crystal	space group	method	result
tetragonal Sr2MgPt3Ga4	P-4m2, no. 115	r²SCAN	nearest neighbours (Pt–Ga) 2.54 Å; nearest neighbours (Mg–Ga) 2.66 Å; nearest neighbours (Sr–Pt) 3.31 Å
monoclinic KTcBr3	C2/m, no. 12	r2SCAN+rVV10	nearest neighbours (Tc–Tc) 2.11 Å; nearest neighbours (Tc–Br) 2.53 Å; nearest neighbours (K–Br) 3.29 Å
monoclinic K2InGa3I6	C2/m, no. 12	r2SCAN+rVV10	nearest neighbours (Ga–I) 3.27 Å; nearest neighbours (K–I) 3.44 Å; nearest neighbours (In–I) 3.45 Å
orthorhombic CaMgGe2	Pnma, no. 62	r²SCAN	nearest neighbours (Ge–Ge) 2.53 Å; nearest neighbours (Mg–Ge) 2.66 Å; nearest neighbours (Ca–Ge) 3.11 Å